Simulation summary

silicon, F in an interstitial position adjacent to a Zn substitutional, charge 0, spin 1/2, about Cs symmetry, nucleus: Si with 1 Zn at 2.32 Å and 3 Si at 2.32 to 2.35 Å, 4.12 Å from the atom with the most spin, mean of 2 alike / r²SCAN on HSE06 geometries / net spin within the atom's Voronoi cell 0.042 electrons